formula	symmetry	case	functional	remark	result
ordered Si0.5Ge0.25Sn0.25	P3m1	(0001) plane strained biaxially by +3%, remaining dimensions unchanged	GGA-PBE	-	energy relative to the unstrained cell 20.15 meV/atom; mean in-plane stress, positive in tension 4.067 GPa
Pb2ZrNbO6 (lead zirconium niobium oxide)	P4/mmm	+2% isotropic strain within the (001) plane	r²SCAN	doubtful	energy relative to the unstrained cell 11.49 meV/atom
HfTaMoC3 (hafnium tantalum molybdenum carbide)	C2/c	-1% uniaxial strain parallel to [010]	PET-MAD-S 1.6 (machine-learned potential)	-	energy relative to the unstrained cell 1.026 meV/atom; uniaxial stress, positive in tension -2.988 GPa
SnBi2Te4 (tin bismuth telluride)	I-4m2	+1% uniaxial strain parallel to [001]	rev-vdW-DF2	-	energy relative to the unstrained cell 0.967 meV/atom; uniaxial stress, positive in tension 0.806 GPa
ordered W0.5Mo0.5STe	P3m1	+2.25% shear deformation between [1-100] and [0001]	optB88-vdW	-	energy relative to the unstrained cell 0.463 meV/atom; shear stress 0.306 GPa
chalcopyrite GaCuTe2	-	+1.6% isotropic strain within the (001) plane	PW91	-	energy relative to the unstrained cell 3.115 meV/atom; mean in-plane stress, positive in tension 1.039 GPa
Ba2SrTi3O9	Cmmm	-2.25% uniaxial strain along [001], other dimensions held	rigid-ion Morse (force field)	-	energy relative to the unstrained cell 5.029 meV/atom; uniaxial stress, positive in tension -5.907 GPa
ordered Hf0.5Zr0.5O2	P-4m2	+0.5% isotropic strain within the (001) plane	SevenNet-0+D3(BJ) (machine-learned potential)	-	energy relative to the unstrained cell 0.930 meV/atom; mean in-plane stress, positive in tension 2.642 GPa
WSeS	Cm	-2% isotropic strain within the (001) plane	PBE+D3(BJ)	-	energy relative to the unstrained cell 12.97 meV/atom; mean in-plane stress, positive in tension -5.633 GPa
ordered Cd0.5Zn0.5O	R3m	+1.5% isotropic strain within the (10-10) plane	GGA-PBE	-	energy relative to the unstrained cell 2.854 meV/atom; mean in-plane stress, positive in tension 2.110 GPa
Sn2Si3C5	Cm	-1.2% uniaxial strain along [010]	GGA-PBE	-	energy relative to the unstrained cell 2.014 meV/atom; uniaxial stress, positive in tension -4.091 GPa
Ti3TaSi8 (titanium tantalum silicide)	Cm	+1.2% uniaxial strain parallel to [010]	SevenNet-l3i5 (machine-learned potential)	-	energy relative to the unstrained cell 0.973 meV/atom; uniaxial stress, positive in tension 1.803 GPa
MgI2O6	P3	-1.6% isotropic strain within the (0001) plane	PBE+D3(BJ)	-	energy relative to the unstrained cell 2.856 meV/atom; mean in-plane stress, positive in tension -1.908 GPa
Ba3ZrTi2O9 (barium zirconium titanium oxide)	Pmm2	+3.6% isotropic strain within the (001) plane	GGA-PBE	-	energy relative to the unstrained cell 29.08 meV/atom; mean in-plane stress, positive in tension 8.981 GPa
ordered Ba0.5Sr0.5ZnOS	Amm2	-0.75% isotropic strain within the (001) plane	PET-OMat-S+D3(BJ) (machine-learned potential)	-	energy relative to the unstrained cell 0.892 meV/atom; mean in-plane stress, positive in tension -1.019 GPa
ZrS2 (zirconium sulfide)	-	ultrathin sheet, uniaxial Δa/a0 = +0.75%, with a the shortest lattice vector	WC	-	energy relative to the unstrained cell 0.357 meV/atom; uniaxial stress, positive in tension 0.559 N/m